Sc<sub>3</sub>SbTe<sub>3</sub> in P2<sub>1</sub>/m; r2SCAN+rVV10; magnetic moment per atom: 0.00 Bohr magnetons per atom